{"formula": "trigonal H6 Li1 Na2 Rh1", "sg": "P-3m1", "xc": "r2SCAN+D3(BJ)-ATM", "static dielectric constant κ": 6}